DFT results

The (001) surface plane of W-Rh-Pt compound WRh4Pt4 (I4/mmm, #139) (film thickness 7.8 Å) was studied in r²SCAN, where its average nearest-neighbor distance equals 2.631 Å, its slab thickness d between the centres of the outermost atoms equals 5.829 Å and its shortest interatomic contact equals 2.541 Å.
The (10-10) surface plane of cesium calcium iodide CsCaI3 (R-3c, #167) (film thickness 10.0 Å) was studied in HSE06, where its average nearest-neighbor distance equals 3.165 Å, its slab thickness d between the centres of the outermost atoms equals 9.598 Å and its shortest interatomic contact equals 2.932 Å.
Within r²SCAN, the (100) surface plane of Zr-Ti-Zn-Ga compound ZrTiZnGa (I-4m2, #119) (film thickness 6.2 Å) is found to have an average nearest-neighbor distance of 2.802 Å, a slab thickness d between the centres of the outermost atoms of 4.276 Å and a shortest interatomic contact of 2.779 Å.
Within r²SCAN, the (10-10) surface of Y3CoAl3Sn2 (P-62m) (18.6 Å film) is found to have an average nearest-neighbor distance of 2.736 Å, a slab thickness d between the centres of the outermost atoms of 17.07 Å and a shortest interatomic contact of 2.584 Å.
Within r²SCAN, the (10-10) surface plane of Y-Pd-Zn-Al compound Y4PdZn2Al (R-3m, #166) (film thickness 7.2 Å) is found to have an average nearest-neighbor distance of 2.935 Å, a slab thickness d between the centres of the outermost atoms of 5.845 Å and a shortest interatomic contact of 2.753 Å.
an Al3PAs2(010) slab (Cmc21, #36) (film thickness 10.3 Å) was studied in HSE06, where its average nearest-neighbor distance equals 2.366 Å, its slab thickness d between the centres of the outermost atoms equals 8.487 Å and its shortest interatomic contact equals 2.247 Å.
The (100) surface of Pt6Ag5 (C2/m) (7.4 Å film) was studied in r²SCAN, where its average nearest-neighbor distance equals 2.718 Å, its slab thickness d between the centres of the outermost atoms equals 6.353 Å and its shortest interatomic contact equals 2.643 Å.
Within PBEsol, a (110) surface slab of Hf-Au-Zn compound HfAu2Zn (approximately 9 Å thick, with Mn on the outermost Hf sites) is found to have an average nearest-neighbor distance of 2.732 Å, a vertical height h between the lowest and highest atoms of 6.718 Å and a distance from a substituted site to the nearest host atom in the film of 2.727 Å.
Within r²SCAN, the (110) surface of TaRuCoZn (F-43m) (16.9 Å film) is found to have an average nearest-neighbor distance of 2.549 Å, a slab thickness d between the centres of the outermost atoms of 15.34 Å and a shortest interatomic contact of 2.455 Å.
The (010) surface plane of Nb-Al compound Nb5Al (Cmmm, #65) (film thickness 6.8 Å) was studied in r²SCAN, where its average nearest-neighbor distance equals 2.803 Å, its slab thickness d between the centres of the outermost atoms equals 4.543 Å and its shortest interatomic contact equals 2.771 Å.
The (100) surface of BaVAs2O8 (C2/m) (4.1 Å film) was studied in r²SCAN, where its average nearest-neighbor distance equals 1.791 Å, its slab thickness d between the centres of the outermost atoms equals 3.372 Å and its shortest interatomic contact equals 1.672 Å.
The (001) surface plane of nickel tin arsenide Ni8SnAs2 (P-1, #2) (film thickness 12.0 Å) was studied in r²SCAN, where its average nearest-neighbor distance equals 2.331 Å, its slab thickness d between the centres of the outermost atoms equals 10.30 Å and its shortest interatomic contact equals 2.274 Å.
Within PBEsol, a (001) surface slab of Ti-Ga compound TiGa2 (approximately 12 Å thick, with Ge on the outermost Ga sites) is found to have an average nearest-neighbor distance of 2.682 Å, a vertical height h between the lowest and highest atoms of 10.55 Å and a distance from a substituted site to the nearest host atom in the film of 2.774 Å.
The (11-20) surface of Ti4AlC2S (P-6m2) (4.7 Å film) was studied in r²SCAN, where its average nearest-neighbor distance equals 2.173 Å, its slab thickness d between the centres of the outermost atoms equals 3.994 Å and its shortest interatomic contact equals 2.006 Å.
The (101) surface plane of Zr-Pd-In compound ZrPd5In4 (P4/mmm, #123) (film thickness 6.5 Å) was studied in PBEsol, where its average nearest-neighbor distance equals 2.700 Å, its slab thickness d between the centres of the outermost atoms equals 5.541 Å and its shortest interatomic contact equals 2.657 Å.
Within r²SCAN, the (110) surface plane of radium lutetium molybdenum oxide Ra2LuMoO6 (Fm-3m, #225) (film thickness 11.8 Å) is found to have an average nearest-neighbor distance of 2.159 Å, a slab thickness d between the centres of the outermost atoms of 11.37 Å and a shortest interatomic contact of 1.778 Å.
The (101) surface plane of Sc-Ru-Al compound Sc3Ru2Al (P4/mmm, #123) (film thickness 6.1 Å) was studied in r²SCAN, where its average nearest-neighbor distance equals 2.595 Å, its slab thickness d between the centres of the outermost atoms equals 4.947 Å and its shortest interatomic contact equals 2.549 Å.
Within r²SCAN, the (110) surface plane of Ba-Pd-Cu-Ga compound BaPdCuGa2 (P4/nmm, #129) (film thickness 8.7 Å) is found to have an average nearest-neighbor distance of 2.652 Å, a slab thickness d between the centres of the outermost atoms of 6.687 Å and a shortest interatomic contact of 2.433 Å.
The (11-20) surface of TlCdSbBr6 (P312) (14.3 Å film) was studied in HSE06, where its average nearest-neighbor distance equals 2.689 Å, its slab thickness d between the centres of the outermost atoms equals 13.73 Å and its shortest interatomic contact equals 2.544 Å.
a CaBiO2Cl(010) slab (P21/m, #11) (film thickness 4.1 Å) was studied in HSE06, where its average nearest-neighbor distance equals 2.227 Å, its slab thickness d between the centres of the outermost atoms equals 2.315 Å and its shortest interatomic contact equals 2.037 Å.
Within r²SCAN, a Hf2CN(100) slab (P4/nmm, #129) (film thickness 4.8 Å) is found to have an average nearest-neighbor distance of 2.232 Å, a slab thickness d between the centres of the outermost atoms of 3.208 Å and a shortest interatomic contact of 2.213 Å.
Within r²SCAN, the (010) surface plane of palladium selenide Pd2Se3 (Pbcn, #60) (film thickness 9.8 Å) is found to have an average nearest-neighbor distance of 2.473 Å, a slab thickness d between the centres of the outermost atoms of 9.209 Å and a shortest interatomic contact of 2.415 Å.
Within r²SCAN, the (100) surface plane of iridium palladium silicide Ir2PdSi2 (P4/mbm, #127) (film thickness 14.0 Å) is found to have an average nearest-neighbor distance of 2.447 Å, a slab thickness d between the centres of the outermost atoms of 12.49 Å and a shortest interatomic contact of 2.390 Å.
Within r²SCAN, the (10-11) surface plane of Ru-Ir compound RuIr4 (R-3m, #166) (film thickness 4.7 Å) is found to have an average nearest-neighbor distance of 2.561 Å, a slab thickness d between the centres of the outermost atoms of 4.201 Å and a shortest interatomic contact of 2.534 Å.